Computed values

crystal  symmetry  system  method  remark  surface energy [J m⁻²]
Ru4Co3 (11-20) surface  R-3m  5.2 Å film  GGA-PBEsol  -  3.0
Nowotny–Juza LiCdAs (110) surface  -  6.7 Å film  GGA-PBEsol  doubtful: it includes the strain energy of another functional's geometry  0.7
ordered Sc0.5Al0.5N (110) surface  P4/mmm  4.3 Å film  LDA (VWN)  doubtful: it includes the strain energy of another functional's geometry  1.4
CdMgSSe  R3m  (11-20) surface, 4.2 Å film  MACE-MPA-0 (machine-learned potential)  -  0.3
CaPbF4  P21/m  (010) surface, 7.5 Å film  PET-MAD-S 1.6 (machine-learned potential)  -  0.5
ordered GaAs0.8Sb0.2 (11-20) surface  R3m  6.2 Å film  SevenNet-0 (machine-learned potential)  -  0.5
AlB2-type ScB2 (11-20) surface  -  9.4 Å film  AM05  doubtful: it includes the strain energy of another functional's geometry  3.4
ordered Sn0.5Si0.5O2 (010) surface  Cmmm  12.9 Å film  MACE-MPA-0+D3(BJ) (machine-learned potential)  -  1.5